Calculated properties

HISS gives Sr3SSe2 (space group #164) (+0.5% uniaxial strain along [1-100]) (remark: without LO-TO splitting) an ω_max(Γ) of 239 cm⁻¹.
MACE-MPA-0 (machine-learned potential) predicts that V5Pd (space group Cmmm) (at 4.5 GPa) (remark: without LO-TO splitting) has an ω_max(Γ) of 260 cm⁻¹.
HISS predicts that RuCu3Al4 (space group #123) (remark: without LO-TO splitting) has an ω_max(Γ) of 415 cm⁻¹.
MACE-MPA-0 (machine-learned potential) predicts that ε-Ag3Sn (space group Pmmn) (-1% biaxial strain in the (001) plane) (remark: without LO-TO splitting) has an ω_max(Γ) of 137 cm⁻¹.
PET-OMat-S (machine-learned potential) predicts that ordered Cd0.25Zn0.25Hg0.5S0.25Te0.75 (space group #38) (-2.4% biaxial strain in the (001) plane, other dimensions held) (remark: without LO-TO splitting) has an ω_max(Γ) of 235 cm⁻¹.
r2SCAN+D3(BJ) gives WNbS3Te (space group P3m1) (remark: without LO-TO splitting) an ω_max(Γ) of 397 cm⁻¹.
r2SCAN meta-GGA gives LiAgPb2Br6 (space group #146) (remark: without LO-TO splitting) an ω_max(Γ) of 191 cm⁻¹.
r2SCAN meta-GGA predicts that ZrCrAu8 (space group #83) (remark: without LO-TO splitting) has an ω_max(Γ) of 178 cm⁻¹.
vdW-DF predicts that CsKGeCl6 (space group F-43m) (remark: without LO-TO splitting) has an ω_max(Γ) of 272 cm⁻¹.
MACE-MPA-0 (machine-learned potential) predicts that La2BCl (space group #166) (remark: without LO-TO splitting) has an ω_max(Γ) of 301 cm⁻¹.
DFT (PBEsol) gives WMo2Si6 (space group #21) (remark: without LO-TO splitting) an ω_max(Γ) of 421 cm⁻¹.
PET-OMAD-S (machine-learned potential) gives Au3Cu (space group #139) (+2.4% biaxial strain in the (100) plane, other dimensions held) (remark: without LO-TO splitting) an ω_max(Γ) of 141 cm⁻¹.
r2SCAN meta-GGA gives ReRh2 (space group #63) (-1% biaxial strain in the (010) plane) (remark: without LO-TO splitting) an ω_max(Γ) of 273 cm⁻¹.
MACE-MPA-0 (machine-learned potential) predicts that BeHg4SSe4 (space group R3m) (remark: without LO-TO splitting) has an ω_max(Γ) of 497 cm⁻¹.
MACE-MPA-0 (machine-learned potential) predicts that Ca3Sc2O6 (space group #139) (remark: without LO-TO splitting) has an ω_max(Γ) of 710 cm⁻¹.
PET-OMat-S (machine-learned potential) gives ordered ScZr0.5Ti0.5Cu4 (space group #139) (remark: without LO-TO splitting) an ω_max(Γ) of 266 cm⁻¹.
DFT (PBEsol) gives MgMoN2 (space group P63/mmc) (at 12 GPa) (remark: without LO-TO splitting) an ω_max(Γ) of 820 cm⁻¹.
PET-OMAD-S (machine-learned potential) gives In3Al2N2P3 (space group R3m) (remark: without LO-TO splitting) an ω_max(Γ) of 690 cm⁻¹.
HSE06 hybrid DFT gives HfTeF2 (space group #160) (remark: without LO-TO splitting) an ω_max(Γ) of 490 cm⁻¹.
HSE06 hybrid DFT gives BaAu (space group #166) (on the lattice of BaIr) (remark: without LO-TO splitting) an ω_max(Γ) of 128 cm⁻¹.
HSE06 hybrid DFT gives Cd2AsI (space group #122) (on the lattice of Cd2AsBr) (remark: without LO-TO splitting) an ω_max(Γ) of 265 cm⁻¹.
r2SCAN meta-GGA predicts that SrClBr (space group R-3m) (on the lattice of BaClBr) (remark: without LO-TO splitting) has an ω_max(Γ) of 155 cm⁻¹.
HSE06 hybrid DFT predicts that RbYS2 (space group #194) (remark: without LO-TO splitting) has an ω_max(Γ) of 314 cm⁻¹.
MACE-MPA-0 (machine-learned potential) gives GdCuOSe (space group #129) (remark: without LO-TO splitting) an ω_max(Γ) of 473 cm⁻¹.
r2SCAN meta-GGA predicts that LiThNSe (space group #166) (+2.25% shear strain between [11-20] and [1-100]) (remark: without LO-TO splitting) has an ω_max(Γ) of 567 cm⁻¹.
r2SCAN meta-GGA predicts that Ir2PdZn3 (space group Cmmm) (remark: without LO-TO splitting) has an ω_max(Γ) of 233 cm⁻¹.
PET-OMat-S (machine-learned potential) predicts that Al2NP (space group #26) (remark: without LO-TO splitting) has an ω_max(Γ) of 642 cm⁻¹.
r2SCAN meta-GGA predicts that Al2In2PAsSb2 (space group Cm) (-1.5% uniaxial strain along [100]) (remark: without LO-TO splitting) has an ω_max(Γ) of 360 cm⁻¹.
r2SCAN meta-GGA predicts that SrLa2TiO6 (space group #148) (remark: without LO-TO splitting) has an ω_max(Γ) of 667 cm⁻¹.
MACE-MPA-0 (machine-learned potential) predicts that LuPd2Sn (space group #225) (+2.25% shear strain between [001] and [110]) (remark: without LO-TO splitting) has an ω_max(Γ) of 143 cm⁻¹.
MACE-MPA-0 (machine-learned potential) predicts that Cs2CaCd2Te4 (space group C2/m) (remark: without LO-TO splitting) has an ω_max(Γ) of 160 cm⁻¹.
DFT (PBEsol) gives SnPb3S3Se (space group #47) (remark: without LO-TO splitting) an ω_max(Γ) of 201 cm⁻¹.